Q: What does r2SCAN give for Pt2AgAu (No. 12)?
A: The color coordinate L* is 83, the a* value is 1, the CIELAB b* is 5 and the chroma (C*_ab) is 5.

Q: What does r2SCAN give for Y2Cu2O2SeS (P4mm)?
A: The mean Bader atomic volume of yttrium is 13.3 Å^3, the mean Bader atomic volume of copper is 12.8 Å^3, the mean Bader atomic volume of oxygen is 12.5 Å^3, the mean Bader atomic volume of selenium is 26.6 Å^3 and the mean Bader atomic volume of sulfur is 22.3 Å^3.